DFT results

Q: What does r2SCAN give for TaCo3(01-12) in R-3m?
A: The surface energy is 2.66 J/m2.

Q: What does r2SCAN+rVV10 give for Mn3ZnN antiperovskite(100)?
A: The surface energy is 1.58 J/m2.

Q: What does r2SCAN give for TiRh4Be3(211) in P4/mmm?
A: The surface energy is 2.72 J/m2.

Task: estimate the r2SCAN result for La3Sn(221) in Pm-3m.
Answer: surface energy 0.81 J/m2

Q: What does r2SCAN give for Zr4Ni2N(100) in Fd-3m (without spin polarization)?
A: The surface energy is 2.16 J/m2.

Task: estimate the r2SCAN result for wurtz-kesterite Li2ZnSnSe4(032).
Answer: surface energy 0.36 J/m2

Task: estimate the r2SCAN result for Fe6Ga2Al(11-2) in C2/m.
Answer: surface energy 1.85 J/m2

Q: What does r2SCAN+U+rVV10 give for Zn2Mo3O8(10-12) in P6_3mc (remark: may be polar)?
A: The surface energy is 1.65 J/m2.

Q: What does r2SCAN give for the (213) surface of anatase-type ZrO2 in I41/amd?
A: The surface energy is 1.22 J/m2.
Measurements on ZrO2 (monoclinic, P21/c) find a mean surface energy of 1.9 J/m² (surface enthalpy, derived from calorimetric data).

Task: estimate the r2SCAN+rVV10 result for ordered In0.25Ga0.75As(210) in P-43m.
Answer: surface energy 0.99 J/m2

Task: estimate the r2SCAN result for pyrochlore Nd2Sn2O7(111) (remark: may be polar).
Answer: surface energy 1.63 J/m2

Task: estimate the r2SCAN+rVV10 result for Rb2HgSe2(100) in Ibam.
Answer: surface energy 0.29 J/m2